Calculated properties

formula; symmetry; system; theory; remark; result; observed
Mg5 O7 Sn2; C2/m, monoclinic; on the lattice of Mg5Zn2O7; r²SCAN; -; hole effective mass (harmonic mean over directions) 0.744 m0; -
B1 N2 Na3; P2₁/c, monoclinic; +0.8% biaxial strain in the (100) plane; rev-vdW-DF2; -; hole effective mass (harmonic mean over directions) 3.379 m0; -
A-lanthanum oxide; -; -; PBE+D3(BJ); doubtful; hole effective mass (harmonic mean over directions) 1.971 m0; -
Cl5 Pb2 Rb1; I4/mcm, tetragonal; at 3 GPa; GLLB-SC; -; hole effective mass (harmonic mean over directions) 1.520 m0; -
Al4 B4 N7 P1; Pmm2, orthorhombic; -; DFT-LDA; -; hole effective mass (harmonic mean over directions) 1.074 m0; -
O5 Sb1 Ta1; Pm, monoclinic; -; BLYP; -; hole effective mass (harmonic mean over directions) 2.173 m0; -
demicheleite-(Cl) (bismuth sulfochloride); -; -; PBE+D3(BJ); -; hole effective mass (harmonic mean over directions) 0.694 m0; -
hafnium titanate; Pmmn, orthorhombic; at 2 GPa; GGA-PBEsol; doubtful; hole effective mass (harmonic mean over directions) 1.075 m0; -
Hf1 O6 Pb1 Sc2; R3̄, rhombohedral; at 3 GPa; PBEsol+SOC; -; hole effective mass (harmonic mean over directions) 2.381 m0; -
lutetium tantalate; P2₁, monoclinic; -; LDA (VWN); doubtful; hole effective mass (harmonic mean over directions) 2.080 m0; -
Pb4 S1 Se1 Te2; Pm, monoclinic; -; DFT-LDA; doubtful: the gap is so narrow that the bands may be inverted; hole effective mass (harmonic mean over directions) 0.134 m0; -
Sc5InN6; C2/m; -; DFT-LDA; -; hole effective mass (harmonic mean over directions) 0.472 m0; -
GeSi4C5; I-4; -; GGA-PBE; -; hole effective mass (harmonic mean over directions) 0.471 m0; -
hafnium germanate; I4̄m2, tetragonal; -; rSCAN; -; hole effective mass (harmonic mean over directions) 3.443 m0; -
Ba3 O6 S1; -; 2D slab; GGA-PBE; doubtful; hole effective mass (harmonic mean over directions) 1.906 m0; -
Hf1 O6 Sr2 Ti1; C2/m, monoclinic; -; GGA-PBE; doubtful; hole effective mass (harmonic mean over directions) 1.862 m0; -
Al3 Ga1 Mg2 O8; Cm, monoclinic; +1.2% uniaxial strain along [010]; GGA-PBEsol; -; "hole effective mass (harmonic mean over directions) 1.181 m0; strain energy 0.631 meV atom⁻¹; uniaxial stress (tension positive) 1.808 GPa"; -
Mo1 Se2 Te2 W1; P6̄m2, hexagonal; -; DFT-LDA; -; hole effective mass (harmonic mean over directions) 0.634 m0; -
K2NiF4-type Sr₂MnO₄; -; -1% uniaxial strain along [110]; r²SCAN; -; "hole effective mass (harmonic mean over directions) 2.179 m0; largest atomic spin magnetic moment 2.725 μB; strain energy 1.075 meV atom⁻¹; uniaxial stress (tension positive) -2.476 GPa"; unstrained Sr2MnO4 (K2NiF4 type, I4/mmm): ordered moment = 2.42 μB (for Mn, along c, neutron diffraction)
CsKGe2Br6; Pm; -2% uniaxial strain along [100]; rev-vdW-DF2; doubtful; hole effective mass (harmonic mean over directions) 2.244 m0; -
GeSnI4; -; sheet, -0.75% biaxial strain in its plane; PBEsol+D3; doubtful; hole effective mass (harmonic mean over directions) 1.250 m0; -
Nb1 O6 Pb2 Sc1; P4/mmm, tetragonal; -; r²SCAN; doubtful; hole effective mass (harmonic mean over directions) 0.496 m0; -
Bi4Sb2S9; -; sheet; GGA-PBE; -; hole effective mass (harmonic mean over directions) 1.227 m0; -
inverse spinel magnesium gallate; Imma, orthorhombic; -2.4% uniaxial strain along [010], other dimensions held; GLLB-SC; doubtful; hole effective mass (harmonic mean over directions) 1.175 m0; -